Calculated properties

HgCd4STe4 (R3m, rhombohedral) / r2SCAN+D3(BJ) / volume: 32.6 Å³/atom
Cr2Mn3Al (P4/mmm), at 5 GPa / DFT (PBEsol) / volume: 10.9 Å³/atom
tantalum molybdenum chromium oxide (TaMo2CrO6) (R3, rhombohedral) / DFT (PBEsol) (remark: doubtful) / net magnetic moment: 0.04 μB/atom
CSi5 (P3m1, trigonal) / DFT-LDA / formation energy: 0.27 eV/atom
Cu2SiS2Te (Imm2, orthorhombic) / HSE06 hybrid DFT / theoretical band gap: 1.57 eV
InSb-I / HSE06 hybrid DFT / theoretical band gap: 0.25 eV; vs measured: band gap = 0.18 eV (cubic, 300 K)
HgZn4S3Se2 (R3m, rhombohedral) / HSE06 hybrid DFT / theoretical smallest direct gap: 1.178 eV
Cu2MgTiS2Se2 (Fmm2, orthorhombic) / DFT (PBEsol) / hole mass (harmonic mean over directions): 0.863 m_e / shear modulus (Hill average): 16.28 GPa / Young's modulus (Hill average): 45.47 GPa / Poisson's ratio (Hill average): 0.397 / longitudinal speed of sound in a polycrystal: 4.737 km/s
cesium lanthanum cadmium telluride (CsLaCdTe3) (Cmcm, orthorhombic) / DFT (PBEsol) / formation energy: -1.13 eV/atom
ZnCd3O2S2 (C2, monoclinic) / DFT (PBEsol) / longitudinal speed of sound in a polycrystal: 4.485 km/s / transverse speed of sound in a polycrystal: 1.894 km/s / elastic Debye temperature: 241.0 K
D03 Mg3La / DFT (PBEsol) / electron-phonon coupling constant λ: 0.285 / electrons' mean free path at 300 K: 8.468 nm
Nb-Rh compound NbRh (P21/m, monoclinic) / r2SCAN+SOC / formation energy: -0.45 eV/atom
Sr2Sc2O5 (C2/m) / GW (G0W0@r2SCAN) / theoretical band gap: 5.35 eV
PbRuTeO6 (P312, trigonal), at 2.5 GPa / vdW-DF2 / volume: 15.0 Å³/atom
V-Ru-Ir compound V3Ru2Ir (C2/m, monoclinic) / HSE06 hybrid DFT (remark: without LO-TO splitting) / highest zone-center phonon frequency: 287 cm-1
magnesium zinc selenide (Mg3ZnSe4) (Amm2, orthorhombic) / PET-OMat-S (machine-learned potential) / shear modulus (Hill average): 17.98 GPa / Young's modulus (Hill average): 47.81 GPa / Poisson's ratio (Hill average): 0.329 / longitudinal speed of sound in a polycrystal: 4.426 km/s / transverse speed of sound in a polycrystal: 2.233 km/s / elastic Debye temperature: 251.2 K